crystal & symmetry & case & method & remark & result \\
\hline
baddeleyite (zirconia) & - & complex of Si at the Zr position and C at the O position, q = +1, S = 1/2, 4-fold coordinated O site with a mean Zr–O distance of 2.21 Å, approximate C1 symmetry & PBEsol on HSE06 geometries & this charge is never the stable one & total carbon spin population 0.67 electrons; total oxygen spin population 0.24 electrons; total silicon spin population 0.03 electrons; total zirconium spin population 0.06 electrons \\
HfO2 & Pca21 & C on O's site next to Zr on Hf's site, charge -1, spin 1/2, on the O site with 4 Hf at a mean 2.18 Å, about C1 symmetry & HSE06 hybrid DFT & this charge is never the stable one; the electron may be partly the host's own & total carbon spin population 0.67 electrons; total hafnium spin population 0.07 electrons; total oxygen spin population 0.20 electrons; total zirconium spin population 0.07 electrons \\
3C-silicon carbide & - & Rh at the Si position, S = 1/2 defect in 3C, Q = 0, ~C_3v & r²SCAN on HSE06 geometries & - & total carbon spin population 0.43 electrons; total rhodium spin population 0.25 electrons; total silicon spin population 0.32 electrons \\
carbon & Fd$\bar{3}$m, No. 227 & complex of a substitutional Mg atom and a substitutional Ge atom, +1 charge state, S = 1/2, symmetry close to Cs & PBEsol on HSE06 geometries & - & total carbon spin population 0.97 electrons; total germanium spin population 0.01 electrons; total magnesium spin population 0.03 electrons \\